Task: estimate the PBEsol result for Si: the Si(001) surface with 3 O added, structure 8141e1.
Answer: energy relative to the initial configuration -0.73 eV